r2SCAN+rVV10 gives the reaction AsH3 → AsH2* + H* on clean p(2×2)-reconstructed Si(100) surface with asymmetric dimers (A = 1.18 nm² per cell) (remark: this method missed its lab check on barriers; a lower path may exist) an activation barrier (from the adsorbed state) of 0.25 eV and a transition-state energy (relative to the separated reactants) of -0.75 eV.

r2SCAN+rVV10 gives the etch step (*O)3SiF + H2S(g) → (*O)2SiF(SH) + *OH (H2S breaking the Si-O back bond) on single-silanol-terminated (101) surface of α-cristobalite SiO$_2$ with a hydroxyl density of 4.9 nm⁻² (simulation cell of 1.63 nm²) (remark: this method missed its lab check on barriers) an activation barrier (from the adsorbed state) of 1.93 eV, a transition-state energy (relative to the separated reactants) of 1.45 eV and a reverse barrier of 0.35 eV.

optB88-vdW//r2SCAN+rVV10 predicts that the reaction Ge-H* + aniline → Ge-NHPh* + H2 on (2×1)-reconstructed Si$_{0.5}$Ge$_{0.5}$(100) with each dimer atom capped by one H (A = 1.22 nm² per cell) (remark: r2SCAN+rVV10 missed its lab check on barriers; from a constrained structure, not a true saddle; one random arrangement of the alloy) has an activation barrier (from the adsorbed state) of 1.96 eV and a transition-state energy (relative to the separated reactants) of 1.45 eV.

r2SCAN+rVV10 predicts that the reaction CHO2* + H* → H2 + CO2* at a full inhibitor layer of HCOOH (bound by HCOOH + NH2* → CHO2* + NH3; 4.3 per nm²) on amorphous Si$_3$N$_4$ with 4.3×10¹⁴ cm⁻² NH$_2$ and 4.3×10¹⁴ cm⁻² NH (A = 1.16 nm² per cell) (remark: this method missed its lab check on layers' densities and losses; its edge-sharing tetrahedra may be unusually reactive; one patch of a glass that a learned potential made; the slab has a lower form) has an activation barrier of 3.67 eV and a reaction energy (to the separated products) of 2.01 eV.